We ran AMSET (on HSE06's bands) on ZrGeTe4 [Cmc21] (wavelength: 620, thickness: 100, diameter: 5, bias: 1.2, gap: HSE06, bands: hse06) and found that its μn (photodiode) is 151.8 cm²/(V s) and its photodiode hole mobility μh is 176.8 cm²/(V s).
When cubic RhSbS [No. 198] is calculated with AMSET (on HSE06's bands), the μn (photodiode) is 32.8 cm²/(V s) and the photodiode hole mobility μh is 326.1 cm²/(V s).
We ran AMSET (on HSE06's bands) on tetragonal Ag₂BeGeS₄ [No. 82] and found that its μn (photodiode) is 224.6 cm²/(V s) and its photodiode hole mobility μh is 15.1 cm²/(V s).
When SrYAgS3 [Cmcm] (wavelength: 980, thickness: 1000, diameter: 20, bias: 1, gap: HSE06, bands: hse06) is calculated with AMSET (on HSE06's bands), the μn (photodiode) is 16.9 cm²/(V s) and the photodiode hole mobility μh is 10.8 cm²/(V s).
We ran AMSET (on r2SCAN's bands) on monoclinic SiSe₂ [No. 14] and found that its μn (photodiode) is 50.6 cm²/(V s) and its photodiode hole mobility μh is 11.0 cm²/(V s).
We ran AMSET (on r2SCAN's bands) on MgInBr3 [Pnma] and found that its μn (photodiode) is 9.1 cm²/(V s) and its photodiode hole mobility μh is 2.8 cm²/(V s).
We ran AMSET (on r2SCAN's bands) on monoclinic OsSbSe [No. 14] and found that its μn (photodiode) is 18.5 cm²/(V s) and its photodiode hole mobility μh is 47.1 cm²/(V s).
When Cd4ZnSe5 [R3m] is calculated with AMSET (on HSE06's bands), the μn (photodiode) is 393.2 cm²/(V s) and the photodiode hole mobility μh is 37.9 cm²/(V s).
When orthorhombic YInN₂ [No. 62] is calculated with AMSET (on r2SCAN's bands), the μn (photodiode) is 279.1 cm²/(V s) and the photodiode hole mobility μh is 38.8 cm²/(V s).
When Ruddlesden-Popper Ba₂ZrO₄ (wavelength: 193, thickness: 2000, diameter: 50, bias: 3, gap: HSE06, bands: semilocal, electron mobility: 16) is calculated with a device simulation on DFT inputs (remark: with an input set by hand), the μn (photodiode) is 16.0 cm²/(V s).
When orthorhombic BaYAgSe₃ [No. 63] is calculated with AMSET (on HSE06's bands), the μn (photodiode) is 19.1 cm²/(V s) and the photodiode hole mobility μh is 21.9 cm²/(V s).
When hexagonal LuScO₃ [No. 185] is calculated with AMSET (on r2SCAN's bands), the μn (photodiode) is 33.2 cm²/(V s) and the photodiode hole mobility μh is 5.2 cm²/(V s).
When orthorhombic KCuZrS₃ [No. 63] is calculated with AMSET (on r2SCAN's bands), the μn (photodiode) is 8.8 cm²/(V s) and the photodiode hole mobility μh is 16.0 cm²/(V s).
When YInSe3 [Pnma] (wavelength: 980, thickness: 1500, diameter: 20, bias: 2, gap: HSE06, bands: hse06) is calculated with AMSET (on HSE06's bands), the μn (photodiode) is 59.0 cm²/(V s) and the photodiode hole mobility μh is 8.6 cm²/(V s).
When half-Heusler YPdSb [F-43m] (wavelength: 580, thickness: 600, diameter: 10, bias: 0.5, gap: HSE06, bands: semilocal, shift: 0.11) is calculated with AMSET (on r2SCAN's bands) (remark: with an input set by hand), the μn (photodiode) is 199.2 cm²/(V s) and the photodiode hole mobility μh is 868.7 cm²/(V s).
We ran AMSET (on r2SCAN's bands) on BaCu2O2 [I41/amd] and found that its μn (photodiode) is 32.1 cm²/(V s) and its photodiode hole mobility μh is 4.0 cm²/(V s).
When InGa3Se4 [P63mc] is calculated with AMSET (on r2SCAN's bands), the μn (photodiode) is 589.9 cm²/(V s) and the photodiode hole mobility μh is 90.2 cm²/(V s).
When orthorhombic HgBeS₂ [No. 33] (wavelength: 355, thickness: 2000, diameter: 50, bias: 3, gap: HSE06, bands: semilocal) is calculated with AMSET (on r2SCAN's bands), the μn (photodiode) is 88.8 cm²/(V s) and the photodiode hole mobility μh is 12.6 cm²/(V s).
We ran AMSET (on r2SCAN's bands) on orthorhombic MgB₂C₂ [No. 58] and found that its μn (photodiode) is 156.0 cm²/(V s) and its photodiode hole mobility μh is 112.3 cm²/(V s).
We ran AMSET (on r2SCAN's bands) on melilite-type Ba₂ZnGe₂OS₆ and found that its μn (photodiode) is 67.7 cm²/(V s) and its photodiode hole mobility μh is 2.3 cm²/(V s).
When monoclinic SiS₂ [No. 14] is calculated with AMSET (on r2SCAN's bands), the μn (photodiode) is 39.2 cm²/(V s) and the photodiode hole mobility μh is 9.7 cm²/(V s).
We ran AMSET (on r2SCAN's bands) on scheelite-type RbReO₄ and found that its μn (photodiode) is 0.8 cm²/(V s) and its photodiode hole mobility μh is 0.2 cm²/(V s).
We ran AMSET (on r2SCAN's bands) on monoclinic FeSbSe [No. 14] and found that its μn (photodiode) is 11.6 cm²/(V s) and its photodiode hole mobility μh is 51.0 cm²/(V s).
When HfTeO5 [C2/c] is calculated with AMSET (on r2SCAN's bands), the μn (photodiode) is 50.3 cm²/(V s) and the photodiode hole mobility μh is 8.2 cm²/(V s).